- Al4PAsSb2 (P3m1), Ga substituting for Al (next to 1 As and 3 Sb), 1 in 36: HSE (remark: doubtful: it includes the strain energy of another functional's geometry) ΔE_sub 0.13 eV
- CuHg2InS4 (Pmn21), Pb_Cu defect, substitution level 1/4: HSE (remark: doubtful: it includes the strain energy of another functional's geometry) ΔE_sub 1.53 eV
- ordered In0.5Ga0.5Te, Pb_In defect in a sheet, substitution level 1/9: DFT-LDA (remark: doubtful: it includes the strain energy of another functional's geometry) ΔE_sub 1.16 eV
- Ti6ZnBi (Pm-3), In_Bi defect, substitution level 1/4: r²SCAN ΔE_sub -0.12 eV
- Mg2Ta2Ir3 (R-3m), Pt substituting for Ir (11-fold site), 1 in 12: rev-vdW-DF2 (remark: doubtful: it includes the strain energy of another functional's geometry) ΔE_sub -0.19 eV
- tin ditelluride (SnTe2) (Pa-3), I_Te defect, substitution level 1/16: HSE (remark: doubtful: it includes the strain energy of another functional's geometry) ΔE_sub -0.50 eV
- Fe6CoGe (P4/mmm), Ir_Co defect, substitution level 1/4: OFR2 (remark: doubtful: it includes the strain energy of another functional's geometry) ΔE_sub 0.20 eV
- β1-Cu3Al (Fm-3m), Ge substituting for Al, 1 in 8: GGA-PBEsol (remark: doubtful) ΔE_sub 0.79 eV
- Ge4SeTe3 (Cm), As substituting for Te (site 2 of 2), 1 in 9: PET-OMAD-S (machine-learned potential) ΔE_sub 0.36 eV
- FrPtF6 (R-3m), Co_Pt defect, substitution level 1/4: GGA-PBEsol ΔE_sub -1.11 eV
- MgIn8 (I4/mmm), Sn_Mg defect, substitution level 1/4: WC (remark: doubtful: it includes the strain energy of another functional's geometry) ΔE_sub 0.15 eV
- Ti2GaN (P63/mmc), Bi substituting for Ti, 1 in 16: PET-MAD-S 1.6 (machine-learned potential) ΔE_sub 5.38 eV